Computed values

Calculations on Ru2Sb2O7 (Fd-3m) with r²SCAN yield a r2SCAN gap without the coupling of 0.40 eV.
Calculations on Rb2Tb2PuS6 (C2/m) with r2SCAN+rVV10 yield an electron density of states mass of 16 m_e, an effective density of conduction states at 300 K of 1.6e+21 per cm³, a distance to the next conduction band of its spin of 0.18 eV, a hole mass of 2.1 m_e, a hole density of states mass of 2.4 m_e and an effective density of valence states at 300 K of 9.3e+19 per cm³.
With r²SCAN, we obtain for LaAg6Zn2 (P4/mmm) a colour CIELAB (L*) of 89, a colour CIELAB (a*) of 1, a colour CIELAB (b*) of 3 and a colour CIELAB (C*) of 3.
With r²SCAN, we obtain for La3Pt2Ge4 (C2/m) a plasma frequency of 2.88 eV, a rms Fermi velocity of 3.83 ×10⁵ m/s, a resistivity times mean free path of 24.7 ×10⁻¹⁶ Ω m², a lowest plasma frequency of 2.17 eV, a highest plasma frequency of 3.33 eV and a resistivity times mean free path along best axis of 17.9 ×10⁻¹⁶ Ω m².
With r²SCAN, we obtain for FeCoAl2 (P4/mmm) a mean Bader basin volume (Fe) of 18.1 Å³, a mean Bader basin volume (Co) of 17.7 Å³ and a mean Bader basin volume (Al) of 5.6 Å³.
Calculations on Ca6In5 (Immm) with r²SCAN yield a mean Bader basin volume (Ca) of 16.9 Å³ and a mean Bader basin volume (In) of 46.8 Å³.
With r2SCAN+U, we obtain for Ac2MgFeO6 (C2/m) an electrons per atom (filled shells, O 2p) of 4.9 and a band centre from the valence band top (filled shells, O 2p) of -2.60 eV.
With r²SCAN, we obtain for HfTe (I41md) an electrons per atom (filled shells, Hf 5d) of 3.4, a band centre from the Fermi level (filled shells, Hf 5d) of -3.07 eV, an electrons per atom (filled shells, Te 5s) of 1.6, a band centre from the Fermi level (filled shells, Te 5s) of -13.30 eV, an electrons per atom (filled shells, Te 5p) of 4.2 and a band centre from the Fermi level (filled shells, Te 5p) of -5.05 eV.